Computed values

Al3GaSb2As2 (Fmm2); GGA-PBEsol; wavenumber of the lowest-lying optical phonon at the Brillouin zone centre (negative if imaginary) 72.34 1/cm